Simulation summary

an O vacancy in amorphous InGaZnO4 (168-atom sample no. 7) was studied in r²SCAN (remark: a learned potential made the glass; not checked against measurements; the RPA puts such levels lower in energy), where its trap depth below EC of the (+2/0) level, with the energetically preferred site taken for each charge equals -0.47 eV.